DFT results

Within DFT (r2SCAN), a Σ17(410) grain boundary in Cu with S in hole 1 and O for its roomy atom is found to have a segregation energy per defect of -0.97 eV, an EGB of -0.2 J m⁻² and a grain-boundary free volume of 1.42 Å.

the Si-segregated Σ5(310) boundary in Ir (interstitial position 1) was studied in HSE06 (on a learned potential's structure, coarse mesh), where its segregation energy per defect equals -1.14 eV.